formula, case, method, remark, result
S-for-Mo substitution at the (103)[010] symmetric tilt grain boundary in MoSi2 with the C11b structure, areal solute density 1/0.99 nm⁻², RPBE, not checked against measurements, energy of the solute at its most stable segregation site minus that on a substitutional site in bulk MoSi2 -1.09 eV
Si substituting for Mo at the coincidence interface of tetragonal MoSi2(110) with TiN(001), "substituting on the most open Mo site, one antisite atom per 1.06 nm², matched at 6:12 surface cells, rotated by 1.7°, TiN strained by 2.7% and -3.8%", DFT-r2SCAN, "not checked against measurements; an idealized interface, with no sites tried inside the TiN", energy change on moving the solute from a substitutional site in bulk MoSi2 to the segregation site -3.78 eV